{"formula": "one adsorbed Zn atom at a B-type step (triangular, {111}-like step face) on Zn(0001)", "xc": "transition-state theory on PBEsol with r2SCAN+rVV10's prefactor", "remark": "the same calculation in r2SCAN+rVV10 missed its lab check on barriers", "hop frequency per pathway along the bottom of the step at 25 °C [s⁻¹]": 4.9e+07, "hop frequency per pathway along the bottom of the step at 100 °C [s⁻¹]": 4.3e+08, "hop frequency per pathway along the bottom of the step at 250 °C [s⁻¹]": 5.2e+09, "hop frequency per pathway along the bottom of the step at 400 °C [s⁻¹]": 2.1e+10}
{"formula": "a single Mg adatom at a B step (with a triangular microfacet) of Hf(0001)", "xc": "transition-state theory on RPBE with PBEsol's prefactor", "remark": "the same calculation in r2SCAN+rVV10 missed its lab check on barriers; only a scale, as the barrier is under 3 kT", "terrace hopping rate per path at 250 °C [s⁻¹]": 2e+11, "terrace hopping rate per path at 400 °C [s⁻¹]": 3.7e+11}
{"formula": "an N vacancy with added H near the interface of Si3N4 on Si(001)", "case": "2.1 Å into the amorphous Si3N4 from interface 1", "xc": "DFT-HSE06", "remark": "one site in one model; the defect moves or rebonds away from this site", "net spin magnetic moment in charge state -1 [μB]": 1, "nearest-neighbour distance of the H atom (H–Si), q = -1 [Å]": 1.477, "IAO charge of the H atom, charge state -1 [e]": -0.15, "largest Hirshfeld-projected spin on any one atom, an Si atom, charge state -1 [μB]": 0.52}
{"formula": "single Ti adatom at a square-microfacet (A-type) step on the Mg(0001) surface", "xc": "r2SCAN+rVV10", "remark": "the adatom is metastable, as it's lower once it enters or rearranges the surface", "d(Mg)_min at the bottom of the step [Å]": 2.94, "absolute Hirshfeld spin magnetic moment at the base of the step [μB]": 2.42}